DFT results

orthorhombic ordered Mg0.5Zn0.5O [Pmc2_1], N dopant on an O site, ordered alloy, 2a site coordinated by 2 Mg and 2 Zn at an average distance of 1.98 Å by DD-RSH-CAM (remark: this method missed its lab check on levels) → emission FWHM at 300 K for hole capture in charge state -1 0.62 eV